Simulation summary

With DFT-HSE06, we obtain for Hg replacing Hf (Hg_{Hf}) in baddeleyite-type HfO₂ (charge -3, spin 1/2, about C1 symmetry, nucleus: O with 3 Hf at 2.06 to 2.12 Å, 2.39 Å from the atom with the most spin) (remark: this charge is never the stable one) a smallest-magnitude principal value of the ¹⁷O hyperfine tensor of -92.2 MHz, a principal component of A(¹⁷O) with the second-largest magnitude of -92.4 MHz, a largest-magnitude principal value of the ¹⁷O hyperfine tensor of -115 MHz and a core-polarization contribution to the ¹⁷O isotropic hyperfine coupling constant of 4.57 MHz.